Task: estimate the HSE06 result for tungsten(VI) oxide (Amm2, no. 38).
Answer: calculated direct gap Eg^dir 3.94 eV
Measurements on WO3 (P21/c) find a smallest direct gap of 3.5 eV (direct optical gap, photoelectrochemical).

Q: What does HSE06 give for IrTaF₉ (P-1, no. 2)?
A: The calculated direct gap Eg^dir is 1.86 eV.

Task: estimate the HSE06 result for double perovskite Sr₂ScNbO₆ (P2₁/c, no. 14).
Answer: calculated direct gap Eg^dir 4.61 eV

Task: estimate the HSE06 result for Ag2CdGeS4 (Pna21).
Answer: calculated direct gap Eg^dir 2.01 eV
When Ag2CdGeS4 (Pna21) is measured, the band gap is 2.32 eV (orthorhombic, Pna2_1).

Task: estimate the HSE06 result for NaMg₂InTe₄ (Pmn2₁, no. 31).
Answer: calculated direct gap Eg^dir 2.69 eV and calculated band gap with SOC 2.41 eV

Q: What does HSE06 give for KYNb₆Cl₁₈ (R3, no. 146)?
A: The calculated direct gap Eg^dir is 1.57 eV.

Task: estimate the HSE06 result for TiSi₂O₆ (P-1, no. 2).
Answer: calculated direct gap Eg^dir 5.38 eV

Q: What does HSE06 give for Zn2I3F (Cmc21)?
A: The calculated direct gap Eg^dir is 4.55 eV and the ρ is 3.32 g cm⁻³.